| compound | space group | case | functional | remark | result |
|---|---|---|---|---|---|
| ordered AlGaSe1.5Te1.5 | P2/m | - | HSE06+D3(BJ) | doubtful: it includes the strain energy of another functional's geometry | formation energy -0.5 eV/atom |
| Ni5PtCo6 | Immm | - | EAM (force field) | - | bulk modulus B0 183 GPa |
| AlCuZr | Imma | on the lattice of TiCuAl | r2SCAN | - | spin polarisation of the electronic states near the Fermi level -9.70 % |
| Ta3Nb7 | C2/m | - | SevenNet-l3i5 (machine-learned potential) | - | volume per atom 18 Å3/atom |
| PdPt2CoGe4 | Pm | - | rMS-RPBEl | - | calculated band gap Eg 0.0 eV |
| Cd4Hg2S2Te3Se | Cm | - | HSE06 | - | calculated Eg^dir 0.433 eV |
| MoAl3C4 | R-3m | - | PBEsol | - | density of states within about 0.2 eV of the Fermi energy 0.401 states/eV per atom; GH 113.1 GPa; aggregate Young's modulus Y (VRH) 291.4 GPa; second-order elastic constant C11 382.7 GPa; second-order elastic constant C12 171.3 GPa; second-order elastic constant C13 133.3 GPa |
| PuSe2 | P4/nmm | +1.5% biaxial strain in the (001) plane | optB86b-vdW | - | total magnetic moment per atom 1.6 μ_B/atom |